SnSb₂Te₄ (space group #166), substitutional Cd on the Sn site, site fraction 1/4 by rVV10 → substitution energy 0.09 eV
Bi₃Se₄ (space group #166), substitutional Ti on the Bi site (site 1 of 2), site fraction 1/12 by r2SCAN+D3(BJ) → substitution energy -1.45 eV